At the r2SCAN+rVV10 level, the reaction Al (adatom) + Ga (top layer) → Al (top layer) + Ga (adatom) (incorporation of an adatom) on clean GaP (110) facet (cell cross-section 1.25 nm² parallel to the surface) shows a Bader atomic charge of the Al adatom of 1.38 e and a Bader charge of the Al atom in the top layer of 2.09 e.